Calculated properties

| Crystal | Symmetry | Method | Remark | ΔE (vs. P-62m phase) [meV atom⁻¹] |
|---|---|---|---|---|
| GeTi2 | I4/mcm, no. 140 | rVV10 | doubtful: it includes the strain energy of another functional's geometry | 61.44 |